Computed values

- cubic Sn₃Y: rev-vdW-DF2 wavenumber of the lowest-lying optical phonon at the Brillouin zone centre (negative if imaginary) 70.84 cm-1
- Sr₂SI₂ (#166): rVV10 wavenumber of the lowest-lying optical phonon at the Brillouin zone centre (negative if imaginary) 47.17 cm-1
- GaHf₈N₄ (#87): MACE-MPA-0 (machine-learned potential) wavenumber of the lowest-lying optical phonon at the Brillouin zone centre (negative if imaginary) 45.48 cm-1
- CoW₂Ta₂ (#139): PET-OMat-S (machine-learned potential) (remark: not the ground state) wavenumber of the lowest-lying optical phonon at the Brillouin zone centre (negative if imaginary) 82.70 cm-1
- CoW₄P (#124): PET-OMat-S (machine-learned potential) wavenumber of the lowest-lying optical phonon at the Brillouin zone centre (negative if imaginary) 86.38 cm-1
- Sc2AsSbO8 (Cmmm): PBEsol wavenumber of the lowest-lying optical phonon at the Brillouin zone centre (negative if imaginary) 112.3 cm-1
- NbMo2Pt2Ga6 (Cm): PET-OMat-S (machine-learned potential) wavenumber of the lowest-lying optical phonon at the Brillouin zone centre (negative if imaginary) 45.88 cm-1
- Mo₂V₃ (#166): PBEsol wavenumber of the lowest-lying optical phonon at the Brillouin zone centre (negative if imaginary) 207.5 cm-1
- ScI₃ (#176): r2SCAN wavenumber of the lowest-lying optical phonon at the Brillouin zone centre (negative if imaginary) 21.39 cm-1
- MnLaSbO₆ (#149): PET-OMat-S (machine-learned potential) wavenumber of the lowest-lying optical phonon at the Brillouin zone centre (negative if imaginary) 116.0 cm-1
- Ga₄Ti₂Hf (#71): r2SCAN wavenumber of the lowest-lying optical phonon at the Brillouin zone centre (negative if imaginary) 60.70 cm-1
- In₂CaSe₄ (#111): PBEsol wavenumber of the lowest-lying optical phonon at the Brillouin zone centre (negative if imaginary) 48.82 cm-1
- CaYFe2O5 (P4/mmm): PBEsol wavenumber of the lowest-lying optical phonon at the Brillouin zone centre (negative if imaginary) -77.85 cm-1
- C₁₂H₁₆ZnN₂S₈ (#12): PET-OMAD-S+D3(BJ) (machine-learned potential) wavenumber of the lowest-lying optical phonon at the Brillouin zone centre (negative if imaginary) 20.70 cm-1
- Ni₈Cr (#139): MEAM (force field) wavenumber of the lowest-lying optical phonon at the Brillouin zone centre (negative if imaginary) 176.5 cm-1
- Ga₂V₅C₃ (#166): PET-OMat-S (machine-learned potential) wavenumber of the lowest-lying optical phonon at the Brillouin zone centre (negative if imaginary) 92.82 cm-1
- ZnAu₅ (#189): PET-OMat-S (machine-learned potential) wavenumber of the lowest-lying optical phonon at the Brillouin zone centre (negative if imaginary) 44.88 cm-1
- In2Al3NP4 (R3m): GFN1-xTB (tight binding) wavenumber of the lowest-lying optical phonon at the Brillouin zone centre (negative if imaginary) 33.58 cm-1
- Fe₂SrO₆ (#193): MACE-MPA-0 (machine-learned potential) (remark: not the ground state) wavenumber of the lowest-lying optical phonon at the Brillouin zone centre (negative if imaginary) 56.61 cm-1
- Ag₃Ti₄ (#139): MACE-MPA-0 (machine-learned potential) wavenumber of the lowest-lying optical phonon at the Brillouin zone centre (negative if imaginary) 61.75 cm-1
- SrAu2SiS4 (I222): PET-MAD-S 1.6 (machine-learned potential) wavenumber of the lowest-lying optical phonon at the Brillouin zone centre (negative if imaginary) 36.14 cm-1
- Cu₂PdK₂Cl₈ (#12): r2SCAN wavenumber of the lowest-lying optical phonon at the Brillouin zone centre (negative if imaginary) -83.64 cm-1
- ordered Ge₀.₅Si₀.₅O₂ (#20), (010) biaxial strain, ε∥ = +1.5%, ε⊥ = 0: PBEsol wavenumber of the lowest-lying optical phonon at the Brillouin zone centre (negative if imaginary) 57.34 cm-1, mean electronic dielectric constant ε∞ 2.535, direction-averaged n(0) 1.592
- Mn₂PbSTe₂ (#44): PET-OMat-S (machine-learned potential) (remark: not the ground state) wavenumber of the lowest-lying optical phonon at the Brillouin zone centre (negative if imaginary) 23.32 cm-1
- WLaO₄ (#15): MACE-MPA-0 (machine-learned potential) wavenumber of the lowest-lying optical phonon at the Brillouin zone centre (negative if imaginary) 80.68 cm-1
- CdAgCsSe₂ (#119): BLYP wavenumber of the lowest-lying optical phonon at the Brillouin zone centre (negative if imaginary) 32.95 cm-1
- TaTiMo5Pd (Immm): PET-OMat-S (machine-learned potential) wavenumber of the lowest-lying optical phonon at the Brillouin zone centre (negative if imaginary) 44.63 cm-1
- C₇H₁₁NO₄ (#4), 2 GPa: r2SCAN+D3(BJ) wavenumber of the lowest-lying optical phonon at the Brillouin zone centre (negative if imaginary) 45.78 cm-1
- AlIr₄Nb (#216): PBEsol wavenumber of the lowest-lying optical phonon at the Brillouin zone centre (negative if imaginary) -123.0 cm-1
- TiTa₂Sr₃O₉ (#164): SevenNet-l3i5 (machine-learned potential) wavenumber of the lowest-lying optical phonon at the Brillouin zone centre (negative if imaginary) 77.88 cm-1
- InRh₂Fe (#123): PET-OMat-S (machine-learned potential) wavenumber of the lowest-lying optical phonon at the Brillouin zone centre (negative if imaginary) 124.5 cm-1
- CuCo₅Ag₂ (#65): PBEsol wavenumber of the lowest-lying optical phonon at the Brillouin zone centre (negative if imaginary) 38.02 cm-1